Simulation summary

Formula  Space group  Case  Theory  Remark  Result
vacancy-ordered double perovskite Rb₂SeBr₆  -  uniaxially strained by -1.2% along [111]  HSE  -  a-axis lattice constant 10.72 angstrom; ρ_calc 3.931 g/cm^3; mean NN distance 2.832 angstrom; minimum first-shell coordination distance d_min of Rb 3.770 angstrom; maximum first-shell Rb–neighbour separation r_max 3.810 angstrom; average Poisson strain 0.257 %
C₁₄H₁₂F₁₂I₂N₂  P1̄  under an applied pressure of 2 GPa  rVV10  -  theoretical energy band gap 3.55 eV
BeCdHgSe₃  P3m1  -  HSE  -  electron effective mass m* 0.11 m_e
SrAg₂GeS₃Se  P2  -  GGA-PBEsol  -  ΔE vs. P1 order 1.873 meV/atom
CdMgS₂  I4̄2d  cell parameters taken from PbMgS₂  WC  -  electron effective mass m* 0.18 m_e
Nb₄Ti₄Ru₄Al₃Ga  P4̄3m  -  r²SCAN  -  ρ_calc 7.444 g/cm^3; mean NN distance 2.711 angstrom; a-axis lattice constant 6.295 angstrom; average of the 8 shortest interatomic distances from the Ti site 2.726 angstrom
SiTe₂  I4/mcm  under an applied pressure of 4.5 GPa  WC  -  average volume per atom 23.1 A^3/atom
KTlZn₂Bi₂  P3̄m1  -  GGA-PBEsol  -  theoretical energy band gap 0.00 eV
Co₄AsP₃Se₄  Cm  -  HSE  doubtful  theoretical minimum direct energy gap 0.870 eV
BaPbTi₂O₆  Amm2  uniaxially strained by +2.4% along [010]  r²SCAN  -  maximum first-shell O–neighbour separation r_max 1.982 angstrom; average Poisson strain -0.276 %
AgCo  P4/mmm  -  GGA-PBEsol  -  reflectivity R(λ = 589 nm) 62.12 %; RI at 589 nm 1.818; Im(ñ) at 589 nm 3.355; RI at 193 nm 1.184; Im(ñ) at 193 nm 1.537
MgTi₃N  Pm3̄m  -  LDA  -  ΔHf -0.99 eV/atom